According to GGA-PBE, Mg6VMn6 [#21] has a formation energy from the elements of 0.4 eV/atom.

According to HSE, SrPbSbI [Pmm2] (on the lattice of SrPbAsI) has a calculated min. direct gap of 1.532 eV.